MoSeTe, sheet, +1% biaxial strain in its plane
functional: DFT (PBE)
strain-induced change in total energy: 2.139 meV atom⁻¹
average in-plane stress σ_2D (+ tensile, − compressive): 1.120 N/m

cubic perovskite BaTiO₃, biaxially strained by +2.4% in the (111) plane, cell otherwise fixed
functional: DFT (PBE)
strain-induced change in total energy: 17.06 meV atom⁻¹
mean in-plane stress σ_∥ (positive = tensile): 8.648 GPa

LiScS2 (P3m1), +1% biaxial strain in the (0001) plane
functional: PBE+D3(BJ)
strain-induced change in total energy: 0.910 meV atom⁻¹
mean in-plane stress σ_∥ (positive = tensile): 0.786 GPa

In₆Sn (C2/m), under biaxial strain of -0.75% in the (001) plane
functional: DFT (PBEsol)
remark: doubtful
strain-induced change in total energy: 0.870 meV atom⁻¹

Nb₂P₅ (Pnma), under biaxial strain of -1% in the (001) plane
functional: SevenNet-0 (machine-learned potential)
strain-induced change in total energy: 1.949 meV atom⁻¹
mean in-plane stress σ_∥ (positive = tensile): -2.035 GPa

Fe₂PtPdNi₄ (Pmmm), under biaxial strain of +1% in the (001) plane
functional: PET-OMat-S (machine-learned potential)
strain-induced change in total energy: 1.744 meV atom⁻¹
mean in-plane stress σ_∥ (positive = tensile): 2.220 GPa

LuScSi₂O₇ (C2), biaxially strained by +3.6% in the (100) plane, cell otherwise fixed
functional: DFT (PBEsol)
strain-induced change in total energy: 30.37 meV atom⁻¹
mean in-plane stress σ_∥ (positive = tensile): 10.68 GPa

NbTi₅C₂N₂ (C2), biaxially strained by +2% in the (001) plane, cell otherwise fixed
functional: PET-OMat-S (machine-learned potential)
strain-induced change in total energy: 14.05 meV atom⁻¹
mean in-plane stress σ_∥ (positive = tensile): 9.138 GPa